DFT results

Compound, Space group, System, measured, Method, Result
Ni4IrPdGe2, "P-4m2, #115", -, -, SevenNet-l3i5 (machine-learned potential), formation energy from the elements -0.19 eV/atom
Al2Se3, "Pna2_1, #33", -0.8% strain applied along the [100] axis, "unstrained Al2Se3 (defect wurtzite, P63mc): band gap = 3.1 eV (300 K)", HSE06, calculated minimum vertical band gap 1.911 eV